rVV10 gives AsSb3 in Cm a shortest distance from As to its first shell of neighbours of 2.708 Å and a longest distance from As to its first shell of neighbours of 2.787 Å.
LDA predicts that ordered In0.75Al0.25As in Cm has a shortest distance from As to its first shell of neighbours of 2.437 Å and a longest distance from As to its first shell of neighbours of 2.628 Å.
PBE predicts that mawbyite (H2PbFe2As2O10) has a shortest distance from As to its first shell of neighbours of 1.690 Å and a longest distance from As to its first shell of neighbours of 1.773 Å.
LDA predicts that LaAsO4 (lanthanum arsenate) in I4_1/amd (at 4 GPa) (remark: doubtful) has a shortest distance from As to its first shell of neighbours of 1.695 Å and a longest distance from As to its first shell of neighbours of 1.695 Å.